initially clean InP(110) with 0.7 adsorbed HCl molecules per nm² (1.47 nm² slab cell) was studied in r2SCAN+rVV10 (remark: this method missed its lab check on level shifts), where its shift of the vacuum level from the unmodified surface (against the potential deep in the slab) equals 0.29 eV.

Within optB88-vdW//r2SCAN+rVV10, W(CO)6 adsorbed on a full inhibitor layer of (dimethylamino)trimethylsilane (bound by SiMe3(NMe2) + H* → SiC3H9* + C2H7N; 2.7 per nm²) on OH-terminated amorphous Al$_{2}$O$_{3}$ (7.2 OH nm⁻²) (in-plane cell area 1.11 nm²) (remark: not checked against measurements; one patch of a glass that a learned potential made; the slab has a lower form) is found to have a molecular adsorption energy (negative if bound) of -0.83 eV.

Within rev-vdW-DF2, the reaction Mo(CH2CHCH2)Cp(CO)2(g) + 3 CH3CH(CH3)OH(g) → Mo(s) + 3 CH3C(CH3)O(g) + 8/3 CH3CHCH2(g) + 2 CO(g) (remark: this method missed its lab check, putting depositions too far uphill) is found to have an electronic reaction energy of 2.76 eV, a reaction free energy with each gas at 1 bar (200 °C) of -0.84 eV, a reaction free energy with each gas at 1 bar (300 °C) of -1.52 eV and a reaction free energy with each gas at 1 bar (400 °C) of -2.18 eV.

Within r2SCAN, fcc Cu Σ9 (221)[1-10] symmetrical tilt grain boundary with Bi impurity (ground-state solute position, one solute per 0.77 nm² of boundary) is found to have a shortest Bi-Cu distance from the solute of 2.51 Å, a Bader charge of the Bi solute of 0.23 e and a Voronoi volume of the Bi solute of 15.0 Å³.

the gas-phase ion-pair formation e⁻ + SiCl(NH2)3 → SiCl(NH2)2⁺ + NH2⁻ + e⁻ was studied in B2GP-PLYP-D3(BJ)//ωB97X-D3(BJ) (remark: not checked against measurements), where its thermochemical threshold energy at 0 K equals 10.20 eV.

Si(OH)$_{2}$F-OSiH$_{3}$ in water (prior to attack on the bond marked by the dash) was studied in B3LYP-D4/C-PCM, where its Si-O distance (bond to the leaving group) equals 1.601 Å.

aqueous Si-O scission with HF$_{2}$⁻ as the etching species (Si(OSiH$_{3}$)$_{2}$F-OSiH$_{3}$ cluster for SiO$_{2}$) (plus 3 explicit H2O, etchant conc. 1 M, proceeding associatively) was studied in LC-ωPBE-D3(BJ)/SMD//B3LYP-D4 (remark: this method missed its lab check; the change with temperature is unreliable; B3LYP-D4 and ωB97M-V disagree, so the saddle may be misplaced), where its log10 of the Eyring rate per bond in s⁻¹ (80 °C, 1 mol/L of etchant) equals 3.0.

Within LAK + Boltzmann transport with a constant mean free path, Ca$_{2}$Ni$_{12}$As$_{7}$ (space group P-6) (structure optimized with r2SCAN) (remark: the same calculation in r2SCAN missed its lab check; the mean Hall coefficient's sign depends on the scattering that is assumed; so anisotropic that a polycrystal's value can lie far from the mean) is found to have an ordinary weak-field Hall coefficient at 295 K (negative if electron-like) (field along a) of 0.372 ×10⁻¹⁰ m³/C, an ordinary weak-field Hall coefficient at 295 K (negative if electron-like) (field along c) of -2.01 ×10⁻¹⁰ m³/C and an ordinary weak-field Hall coefficient at 295 K (negative if electron-like) (averaged over directions) of -0.422 ×10⁻¹⁰ m³/C.